Calculated properties

- zinc-blende GaP, missing phosphorus atom (V_P), M_tot = 1 μ_B at q = 0, M_tot = 0 μ_B at q = -1: HSE06 hybrid DFT (remark: one charge is never the lowest (negative U); such values missed their lab check) emission FWHM at 0 K for electron capture in charge state 0 0.20 eV, photoluminescence linewidth at 0 K for recombination of a valence-band hole with the defect in charge state -1 0.17 eV
- BCl3 adsorbed on an α-cristobalite SiO2(101) slab carrying 4.9 NH2 per nm², non-dissociative adsorption, θ = 0.61 nm⁻²: r2SCAN+rVV10 (remark: not checked against measurements; the surface is metastable, as it has a lower form) ΔE_ads (negative means binding) -1.62 eV
- exchange reaction Hf(CH3)3F(g) + Al(CH3)3(g) → Hf(CH3)4(g) + Al(CH3)2F(g): ωB97X-D3(BJ) ΔS of reaction at 1 bar and 298 K -4.4 J/(mol K), ΔZPE_rxn -2.5 kJ/mol
- wurtzite AlN in P63mc, Ge on Al's site next to Li on Al's site, in its lowest form at each charge: HSE06 hybrid DFT (remark: not checked against measurements) ΔE_form at ε_vol = -1.5% (hydrostatic), q = -1, E_F at VBM 62 meV, ΔE_form at ε_vol = +1.5% (hydrostatic), q = -1, E_F at VBM -69 meV, ΔE_form (-2% biaxial strain, (001) plane, q = -1, E_F at VBM) 309 meV, ΔE_form (+2% biaxial strain, (001) plane, q = -1, E_F at VBM) -376 meV, E_form(ε = -1%) − E_form(ε = 0), uniaxial σ ∥ [100], q = -1, E_F = E_V, lowest-energy orientation 62 meV, E_form(ε = +1%) − E_form(ε = 0), uniaxial σ ∥ [100], q = -1, E_F = E_V, lowest-energy orientation -68 meV
- pristine molybdenum (110) substrate, C atom (bonded to H and 2 C, and to Mo of the surface; C-C 1.49 Å, C-surface Mo 2.09 Å; one of 2 alike) of intact adsorbed Mo(C6H6)2, surface concentration Γ = 0.89 nm⁻²: r2SCAN ΔSCF on r2SCAN+rVV10 geometries (remark: not checked against measurements; partly dissociated, with a bond stretched by over 18%) core-level C 1s binding-energy shift (relative to C bonded to H, 2 C and Mo in gaseous Mo(C6H6)2, after adding the adsorbate-free surface's work function) -1.51 eV, initial-state part of the C 1s shift (relative to C bonded to H, 2 C and Mo in gaseous Mo(C6H6)2, after adding the adsorbate-free surface's work function) 0.97 eV, final-state (screening) part of the C 1s shift (relative to C bonded to H, 2 C and Mo in gaseous Mo(C6H6)2, after adding the adsorbate-free surface's work function) -2.48 eV
- isolated slab with 5 metal-atom layers built from bulk P42/nmc HfO2 in the (101) orientation, 5 adsorbed H2O per face per 45 Å² surface unit cell, indices based on a 3.6 × 3.6 × 5.2 Å unit cell: one-shot HSE06 on r2SCAN+rVV10 orbitals and geometries (remark: not checked against measurements; the bare film is only metastable; it may have no barrier to the lower form; some molecules are loosely bound and turn easily; sensitive to the arrangement of H; only metastable) change in ionization potential relative to the bare film (from the bulk VBM, averaged over both surfaces) -2.05 eV
- amorphous mixed oxide of indium, gallium and zinc in the atomic proportions 3:1:2, In atom (with a share of the trapped electrons; neighbours O at 2.20, 2.26, 2.28, 2.40 and 2.59 Å; nearest metal In at 2.90 Å; 2.02 Å from the defect) at an O vacancy (charge 0; the missing O was bonded to 4 In; nearest metals In at 2.0 Å, In at 2.1 Å, In at 2.2 Å, In at 2.6 Å and Ga at 3.5 Å): r2SCAN ΔSCF (remark: not checked against measurements; a learned potential made the glass; includes a lasting rearrangement of the glass) In 3d XPS binding energy shift vs. the mean over In atoms in the defect-free film -0.19 eV
- gaseous RuCpEt(CO)2, name: dicarbonyl(cyclopentadienyl)(ethyl)ruthenium: G0W0@ωB97X-D3(BJ)//ωB97X-D3(BJ) (remark: not checked against measurements) vertical ionization energy from occupied level 1 (counted from the HOMO, degenerate levels as one) 8.2 eV, vertical ionization energy from occupied level 2 (counted from the HOMO, degenerate levels as one) 8.3 eV, vertical ionization energy from occupied level 3 (counted from the HOMO, degenerate levels as one) 8.9 eV, vertical ionization energy from occupied level 4 (counted from the HOMO, degenerate levels as one) 9.5 eV, vertical ionization energy from occupied level 5 (counted from the HOMO, degenerate levels as one) 10.0 eV, vertical ionization energy from occupied level 6 (counted from the HOMO, degenerate levels as one) 10.6 eV